At the LDA level, InAl4P4Sb (R3m) shows an elastic constant C33 of 152.2 GPa, an elastic constant C44 of 34.61 GPa, a Voigt-Reuss-Hill Poisson ratio ν_VRH of 0.273, a hardness (Vickers, empirical estimate) of 6.158 GPa, a longitudinal sound speed in the polycrystalline material of 6.143 km/s and a polycrystalline shear wave velocity of 3.432 km/s. At the PBEsol level, C1 O5 Zr6 (P4/mmm) shows an elastic constant C33 of 260.2 GPa, an elastic constant C44 of 76.96 GPa, a Voigt-Reuss-Hill Poisson ratio ν_VRH of 0.264, a longitudinal sound speed in the polycrystalline material of 6.856 km/s, a polycrystalline shear wave velocity of 3.881 km/s and a Θ_D (elastic) of 552.0 K. At the PBEsol level, Ta3B2 (P4/mbm) shows an elastic constant C33 of 492.6 GPa, an elastic constant C44 of 213.9 GPa, a Voigt-Reuss-Hill Poisson ratio ν_VRH of 0.213, a longitudinal sound speed in the polycrystalline material of 5.985 km/s, a polycrystalline shear wave velocity of 3.613 km/s and a Θ_D (elastic) of 513.8 K. According to HSE06, Ag1 As4 Zr2 (P-4m2) has an elastic constant C33 of 125.8 GPa, an elastic constant C44 of 45.21 GPa, a Voigt-Reuss-Hill Poisson ratio ν_VRH of 0.266, a longitudinal sound speed in the polycrystalline material of 4.923 km/s, a polycrystalline shear wave velocity of 2.780 km/s and a Θ_D (elastic) of 340.6 K. According to PBEsol, As3 B7 P2 Sb2 (R3m) has an elastic constant C33 of 328.9 GPa, an elastic constant C44 of 105.3 GPa, a Voigt-Reuss-Hill Poisson ratio ν_VRH of 0.161, a hardness (Vickers, empirical estimate) of 17.66 GPa, a longitudinal sound speed in the polycrystalline material of 7.549 km/s and a polycrystalline shear wave velocity of 4.800 km/s. According to PBEsol, ScCu2GaO4 (P-3m1) has an elastic constant C33 of 441.0 GPa, an elastic constant C44 of 24.39 GPa, a Voigt-Reuss-Hill Poisson ratio ν_VRH of 0.350, a longitudinal sound speed in the polycrystalline material of 6.427 km/s, a polycrystalline shear wave velocity of 3.089 km/s and a Θ_D (elastic) of 455.1 K. At the PBEsol level, As2 Sc1 Ti2 Zr1 (I4mm) shows an elastic constant C33 of 262.2 GPa, an elastic constant C44 of 83.61 GPa, a Voigt-Reuss-Hill Poisson ratio ν_VRH of 0.256, a longitudinal sound speed in the polycrystalline material of 6.159 km/s, a polycrystalline shear wave velocity of 3.528 km/s and a Θ_D (elastic) of 451.9 K. According to PBEsol, MoCo6Ga (P4/mmm) has an elastic constant C33 of 392.2 GPa, an elastic constant C44 of 197.1 GPa, a maximum zone-centre vibrational frequency of the computational cell of 283.3 cm⁻¹, a Voigt-Reuss-Hill Poisson ratio ν_VRH of 0.276, a longitudinal sound speed in the polycrystalline material of 6.739 km/s and a polycrystalline shear wave velocity of 3.749 km/s.